Calculated properties

According to hybrid DFT (HSE06), a neutral La interstitial in La9ScSn2 (space group P4/mmm) (24-atom cell, from the pure elements) (remark: doubtful: it includes the strain energy of another functional's geometry) has a formation energy of 2.23 eV.
At the DFT (r2SCAN) level, a neutral vacant selenium site (Vac_Se) (next to 4 Zn) in Zn₅Hg₃S₅Se₃ (space group P3m1) (48-atom cell, chemical potentials of the pure elements) shows a formation energy of 3.90 eV.
At the DFT (LDA) level, a neutral vacant gallium site (Vac_Ga) (site 1 of 6) in Ga₄AsSb₃ (space group Cm) (32-atom cell, chemical potentials of the pure elements) (remark: doubtful: it includes the strain energy of another functional's geometry) shows a formation energy of 2.35 eV.
According to MACE-MPA-0 (machine-learned potential), a neutral vacant palladium site (Vac_Pd) (next to 8 Au, 2 Mg and 2 Pd) in Au₅Pd₅Mg₂ (space group C2/m) (36-atom cell, chemical potentials of the pure elements) has a formation energy of 0.97 eV.
According to DFT (r2SCAN), a neutral yttrium-on-palladium antisite (Y_Pd) in PdYAs₂ (space group C2/m) (32-atom cell, chemical potentials of the pure elements) (remark: doubtful: the cells may differ in a second way, such as a distortion that only some of them made, so their differences needn't come from the stated change) has a formation energy of -1.25 eV.
At the DFT (r2SCAN) level, a neutral silver interstitial (Agᵢ) in Zn₄Ag₈La (space group C2/m) (26-atom cell, chemical potentials of the pure elements) shows a formation energy of 1.90 eV.
According to PBEsol+D3(BJ), a neutral vacant aluminum site (Vac_Al) (site 3 of 3) in Al₃PAs₂ (space group C2) (48-atom cell, chemical potentials of the pure elements) (remark: doubtful: it includes the strain energy of another functional's geometry) has a formation energy of 4.47 eV.
At the PET-OMat-S (machine-learned potential) level, a neutral Al vacancy (site 2 of 5) in Y2CuAl7 (space group P4mm) (30-atom cell, from the pure elements) shows a formation energy of 0.58 eV.
According to PET-MAD-S 1.6 (machine-learned potential), a neutral platinum-on-zinc antisite (Pt_Zn) (site 3 of 3) in Zn₃Pt (space group C2/m) (32-atom host supercell, Pt-rich regime) has a formation energy of -1.29 eV.
At the hybrid DFT (HSE06) level, a neutral aluminum interstitial (Alᵢ) in Al₇P₅As₂ (space group R3m) (56-atom cell, chemical potentials of the pure elements) (remark: doubtful: it includes the strain energy of another functional's geometry) shows a formation energy of 4.36 eV.
At the hybrid DFT (HSE06) level, a neutral vacant barium site (Vac_Ba) (next to 2 Rh) in Au₂RhBa₅ (space group Pbam) (32-atom cell, chemical potentials of the pure elements) (remark: doubtful: it includes the strain energy of another functional's geometry) shows a formation energy of 1.37 eV.
At the MACE-MPA-0 (machine-learned potential) level, a neutral vacant aluminum site (Vac_Al) (site 1 of 3) in Al₃InAs₄ (space group I2₁2₁2₁) (32-atom cell, chemical potentials of the pure elements) shows a formation energy of 2.92 eV.
At the optB88-vdW level, a neutral Zn-on-Te antisite (site 6 of 7) in CdZn7SeTe7 (space group Pm) (32-atom cell, from the pure elements) (remark: doubtful: it includes the strain energy of another functional's geometry) shows a formation energy of 2.36 eV.
According to r²SCAN+SOC, a neutral vacant gallium site (Vac_Ga) in Ga₂ZnCuLa (space group I4̄m2) (25-atom cell, chemical potentials of the pure elements) (remark: doubtful: it includes the strain energy of another functional's geometry) has a formation energy of 2.12 eV.
According to hybrid DFT (HSE06), a neutral Si-on-Zr antisite in Zr2Al2Si2C5 (space group R-3m) (33-atom cell, from the pure elements) (remark: doubtful: it includes the strain energy of another functional's geometry) has a formation energy of 4.18 eV.
At the SevenNet-0 (machine-learned potential) level, a neutral vacant yttrium site (Vac_Y) (next to 8 Mg and 6 Y) in ScY₃Mg₂ (space group P4/mmm) (54-atom cell, chemical potentials of the pure elements) shows a formation energy of 1.16 eV.
At the PET-OMat-S (machine-learned potential) level, a neutral silicon-on-iridium antisite (Si_Ir) (site 1 of 3) in CoIr₃La₂Si₄ (space group P4̄m2) (30-atom cell, chemical potentials of the pure elements) shows a formation energy of 1.79 eV.
According to DFT (r2SCAN), a neutral O interstitial in SrAg4Ge2 (space group P2/m) (28-atom cell, from the pure elements) has a formation energy of -1.68 eV.
At the DFT (PBEsol) level, a neutral germanium-on-platinum antisite (Ge_Pt) in GaPt₆Ba₂Ge (space group R3̄m) (30-atom cell, chemical potentials of the pure elements) shows a formation energy of 0.54 eV.
At the PET-OMAD-S (machine-learned potential) level, a neutral magnesium-on-aluminum antisite (Mg_Al) in AlRh₂Mg (space group P4/mmm) (32-atom cell, chemical potentials of the pure elements) shows a formation energy of 1.63 eV.
At the N12 level, a neutral vacant titanium site (Vac_Ti) in CuMoTi₂ (space group Fm3̄m) (32-atom cell, chemical potentials of the pure elements) (remark: doubtful: it includes the strain energy of another functional's geometry) shows a formation energy of 3.15 eV.
According to PET-OMAD-S (machine-learned potential), a neutral vacant carbon site (Vac_C) (next to 3 Mo and 3 Ti) in Mo₂Ti₂C₃ (space group R3̄m) (28-atom cell, chemical potentials of the pure elements) has a formation energy of 1.75 eV.
At the DFT (PBEsol) level, a neutral arsenic-on-phosphorus antisite (As_P) (site 2 of 2) in La₆As₂P₃S (space group C2/m) (36-atom cell, chemical potentials of the pure elements) shows a formation energy of 0.11 eV.
At the hybrid DFT (HSE06) level, a neutral vacant selenium site (Vac_Se) (site 1 of 3) in La₈As₃Se₅ (space group R3̄m) (32-atom cell, chemical potentials of the pure elements) (remark: doubtful: it includes the strain energy of another functional's geometry) shows a formation energy of 4.86 eV.
At the hybrid DFT (HSE06) level, a neutral P vacancy (site 3 of 3) in CuGe2P3 (space group Cc) (36-atom cell, from the pure elements) (remark: doubtful: it includes the strain energy of another functional's geometry) shows a formation energy of 2.50 eV.
According to r²SCAN+rVV10, a neutral copper-on-cobalt antisite (Cu_Co) in Cu₄Ni₃Co (space group P4mm) (32-atom cell, chemical potentials of the pure elements) (remark: doubtful: it includes the strain energy of another functional's geometry) has a formation energy of -0.01 eV.
At the MS0 level, a neutral palladium interstitial (Pdᵢ) in In₂CuNiPd (space group P3m1) (30-atom cell, chemical potentials of the pure elements) (remark: doubtful: it includes the strain energy of another functional's geometry) shows a formation energy of -1.66 eV.
At the r²SCAN+D3(BJ) level, a neutral vacant tellurium site (Vac_Te) in TeBr₄ (space group P1̄) (30-atom host supercell, Br-rich regime) (remark: doubtful: it includes the strain energy of another functional's geometry) shows a formation energy of -0.32 eV.
According to hybrid DFT (HSE06), a neutral vacant fluorine site (Vac_F) (next to 1 Hg and 2 Li) in HgLi₂HF₆ (space group C2/m) (30-atom cell, chemical potentials of the pure elements) (remark: doubtful: it includes the strain energy of another functional's geometry) has a formation energy of 0.29 eV.
At the PET-OMat-S (machine-learned potential) level, a neutral vacant magnesium site (Vac_Mg) in ZnAuMgBa (space group R3m) (32-atom cell, chemical potentials of the pure elements) shows a formation energy of 0.69 eV.
At the DFT (LDA) level, a neutral cesium interstitial (Csᵢ) in Cs₂AsTe₃ (space group P2₁/c) (24-atom cell, chemical potentials of the pure elements) (remark: doubtful: it includes the strain energy of another functional's geometry) shows a formation energy of -1.13 eV.
At the HSE06+D3(BJ) level, a neutral H vacancy (site 1 of 3) in LiH3NI (space group P21) (24-atom cell, from the pure elements) (remark: doubtful: it includes the strain energy of another functional's geometry) shows a formation energy of 2.70 eV.